According to HSE06 hybrid DFT, tetragonal Ge₂O₇Pb₂Zn (P4̄2₁m) (at a pressure of 6 GPa) has a computed E_gap of 3.33 eV.
According to DD-r2SCANH, Be2Si2SbAs3 (C2) has a computed E_gap of 1.42 eV.
According to HSE06 hybrid DFT, orthorhombic CuGaMg₂Se₄ (Fmm2) has a computed E_gap of 2.26 eV.
At the HISS level, eta-AuSn₄ (Ccce) shows a computed E_gap of 0.00 eV.
As measured, unstrained Au5Sn (R32) has a band gap of 0 eV (a metal, no gap). At the TPSS level, zeta′-Au₅Sn ((112̄0)-plane biaxial strain: -3%) shows a computed E_gap of 0.00 eV.
At the DFT (PBEsol) level, rhombohedral In₄Ti₇ (R3̄m) (uniaxial strain ε = -0.5% along [0001]) shows a computed E_gap of 0.00 eV.
Measurements on PbTe (cubic, Fm-3m) find a band gap of 0.29 eV (300 K). At the HSE06 hybrid DFT level, hexagonal PbTe (P6₃/mmc) (relaxed from the NiAs structure type) shows a computed E_gap of 0.40 eV.
At the HSE06 hybrid DFT level, tetragonal InMo (P4/nmm) shows a computed E_gap of 0.00 eV.
According to PBE0, monoclinic BeCuGaSe₃ (Cc) has a computed E_gap of 2.78 eV.
At the r2SCAN meta-GGA level, rhombohedral AlCOY (R3̄m) shows a computed E_gap of 0.83 eV.
At the evGW@r2SCAN level, orthorhombic Ba₂BiLi₂Sb (Imma) ((001)-plane biaxial strain: +1%) shows a computed E_gap of 0.88 eV.
According to r2SCAN meta-GGA, rhombohedral Cu₂InRhSc₄ (R3̄m) (at a pressure of 4 GPa) has a computed E_gap of 0.00 eV.